DFT results

With DFT-r2SCAN, we obtain for ordered HgAl$_{3.5}$In$_{0.5}$Sb$_4$Te (Pm) an effective mass of electrons of 0.08 m0.
Calculations on lanthanum incorporated on the barium sublattice in ThCr2Si2-type BaCu$_2$S$_2$ (site fraction 1/5) with DFT-HSE06 yield a calculated E$_{LUMO}$ − E$_{HOMO}$ of 0.000 eV.
Calculations on the (100) facet of perovskite ZnGeO$_3$ (Pnma) (10.1 Å thick film) with vdW-DF-C09 yield a calculated minimum direct band gap of 1.639 eV.
With DFT-PBEsol, we obtain for a neutral Sn-on-In antisite in In3Sn (Pm-3m) (32-atom cell) (remark: doubtful) a DOS within ~0.4 eV of E$_F$ of 0.510 states/eV per atom.
Calculations on the (110) facet of ordered MgS$_{0.5}$Se$_{0.5}$ (I$\bar{4}$2d) (8.2 Å thick film) with DFT-r2SCAN yield a surface energy γ of 0.60 J/m2.
With HISS, we obtain for a sheet of Ti2PS2 (R-3m) (1 layer) a DOS within ~0.2 eV of E$_F$ of 0.359 states/eV per atom.
With PET-OMat-S (machine-learned potential), we obtain for Cu substituting for Ge in alpha-PbO2-type GeO2 (Pbcn) (1 in 8) a substitutional energy of 4.95 eV.
With DFT-HSE06, we obtain for silicon incorporated on the gallium sublattice in Be$_2$CuGaS$_4$ (I$\bar{4}$2m) (site fraction 1/4) (remark: doubtful: it includes the strain energy of another functional's geometry) a substitutional energy of 2.78 eV.
Calculations on LuScC$_3$N$_6$ (R3) with PET-OMAD-S (machine-learned potential) yield a bulk modulus K of 85 GPa.
With DFT-PBEsol, we obtain for the (001) facet of Nb$_2$Ru (I4/mmm) (14.4 Å thick film) a work function Φ of 4.15 eV.
With DFT-HSE06, we obtain for a neutral hafnium vacancy (next to 5 S and 1 Se) in a sheet of Hf$_3$S$_3$Se$_2$Te (27-atom simulation cell) a calculated largest gap near E$_F$ of 1.625 eV and a calculated E$_{LUMO}$ − E$_{HOMO}$ of 1.625 eV.
With LAK, we obtain for neutral antisite tellurium on the tungsten sublattice (next to 5 S and 1 Te) in ordered WS$_{1.5}$Te$_{0.5}$ (P2/m) (24-site supercell, all Δμ = 0 relative to the elemental phases) (remark: doubtful: it includes the strain energy of another functional's geometry) an E$_f$ of 6.37 eV.
Calculations on V$_3$Mo$_2$Rh (P4/mmm) with SG4 (remark: doubtful: it includes the strain energy of another functional's geometry) yield an E$_f$ of -0.19 eV per atom.
With PET-OMat-S (machine-learned potential), we obtain for cadmium incorporated on the copper sublattice (site 2 of 3) in CoNi$_3$Cu$_4$ (P4mm) (site fraction 1/16) a substitutional energy of 0.51 eV.
Calculations on nickel incorporated on the germanium sublattice in scheelite-type ZrGeO$_4$ (site fraction 1/4) with DFT-HSE06 (remark: doubtful: it includes the strain energy of another functional's geometry) yield a substitutional energy of 5.07 eV.
With r2SCAN+SOC, we obtain for a neutral hafnium vacancy in a sheet of Hf$_2$TiSe$_2$Te$_4$ (27-atom simulation cell) (remark: doubtful: the average over energy may be far from the value at the Fermi level itself, and can even change the other way) a DOS within ~0.4 eV of E$_F$ of 0.258 states/eV per atom.
Calculations on Sr$_2$Ga$_3$ (Fdd2) with DFT-HSE06 yield a calculated energy band gap of 0.00 eV.
Calculations on the (11$\bar{2}$0) facet of ordered MnAs$_{0.5}$Sb$_{0.5}$ (P$\bar{6}$m2) (5.6 Å thick film) with MACE-MPA-0 (machine-learned potential) yield a surface energy γ of 0.97 J/m2.
Calculations on the (100) facet of ordered Ga$_{0.4}$Al$_{0.6}$As$_{0.6}$Sb$_{0.4}$ (Imm2) (6.2 Å thick film) with PET-OMAD-S (machine-learned potential) yield a surface energy γ of 0.66 J/m2.
Calculations on EuMg$_2$Ge$_2$ (Fmmm) with DFT-PBEsol yield an a-axis lattice constant of 6.138 Å, a length of lattice vector b of 6.147 Å, a c-axis length of 11.53 Å, a theoretical density of 5.281 g/cm³, a mean distance to the closest neighbouring atom of 2.749 Å and an average bond length from Ge to its 5 closest atoms of 2.673 Å.
With GAM, we obtain for SiS2 (Pna21) an E$_f$ of -0.58 eV per atom. As measured, SiS2 (Ibam) has a formation enthalpy of -250.6 kJ/mol (298 K).
Calculations on Na$_2$Li$_2$CaBi$_2$ (R$\bar{3}$m) with DFT-PBEsol yield a calculated minimum direct band gap of 0.429 eV.
With DFT-r2SCAN, we obtain for Y$_2$ScN$_3$ (Cmc2$_1$) an E$_f$ of -1.91 eV per atom.
Calculations on hafnium incorporated on the copper sublattice in CsCl-type PdCu (12.5% Hf-doped) with DFT-PBEsol yield a DOS within ~0.4 eV of E$_F$ of 0.311 states/eV per atom.
Calculations on a neutral silver vacancy in CaYAgS$_3$ (P2$_1$/m) (24-site supercell, all Δμ = 0 relative to the elemental phases) with DFT (LDA) (remark: doubtful: it includes the strain energy of another functional's geometry) yield an E$_f$ of 1.05 eV.
Calculations on BiAs5Sb2Se4Te8 (Pm) with DFT (LDA) (remark: doubtful: it includes the strain energy of another functional's geometry) yield a mixing energy relative to Bi$_3$SbSe$_2$Te$_4$ and As$_3$SbSe$_2$Te$_4$ in the R3m structure of 20.08 meV atom⁻¹.
Calculations on CdIn$_7$P$_4$As$_3$Sb (P1) (near pair) with DFT (LDA) (remark: doubtful: it includes the strain energy of another functional's geometry) yield an energy change ΔE on forming the pair from isolated defects of 0.296 eV.
Calculations on ordered Cd$_{0.2}$Hg$_{0.8}$S$_{0.4}$Se$_{0.6}$ (Imm2) with DFT-HSE06 yield a calculated largest gap near E$_F$ of 0.305 eV and a calculated E$_{LUMO}$ − E$_{HOMO}$ of 0.305 eV.
Calculations on a neutral calcium vacancy in CaTa$_2$O$_6$ (C2/m) (36-atom simulation cell) with GW (G0W0 from r2SCAN) yield a calculated E$_{LUMO}$ − E$_{HOMO}$ of 2.779 eV.
Calculations on the (010) facet of ordered Ta$_{0.5}$Nb$_{0.5}$NiAl$_2$ (Cm) (9.4 Å thick film) with rev-vdW-DF2 yield a work function Φ of 4.45 eV.
With DFT-PBEsol, we obtain for the (110) facet of ordered TaW$_{0.2}$Mo$_{0.8}$ (P4/mmm) (4.5 Å thick film) a DOS within ~0.2 eV of E$_F$ of 1.412 states/eV per atom.
With HSEsol, we obtain for the (100) facet of ordered In$_2$S$_{1.5}$Se$_{1.5}$ (C2) (9.8 Å thick film) (remark: doubtful: it includes the strain energy of another functional's geometry) a surface energy γ of 0.35 J/m2.